DFT results

[GGA-PBEsol] PtPd2Au (space group P4/mmm, #123), lattice parameters set to PtPd2Cu values: bulk resistivity at room temperature = 4 μΩ cm
[GGA-PBEsol] AgRhTe2 (space group R-3m, #166): ⟨ρλ⟩ (orientational average) = 67.70 10⁻¹⁶ Ω m², product of resistivity and electron mean free path in the ab plane = 68.13 10⁻¹⁶ Ω m², out-of-plane (c-axis) ρλ product = 66.87 10⁻¹⁶ Ω m², VRH Poisson's ratio = 0.409